According to rev-vdW-DF2, SiHCl3 adsorbed on Ru/Si-terminated CsCl-type RuSi(110) precovered with 16.5 Ru per nm² (0.97 nm² cell) (remark: the program warned about an electronic state; an adsorbed state may be short-lived; it may split as it lands) has a nearest-neighbour Cl_ads–Ru_surf distance of 2.50 Å, a length of the longest Cl-Si bond within the adsorbed species of 2.08 Å and a r(Si–H) within the adsorbate of 1.48 Å.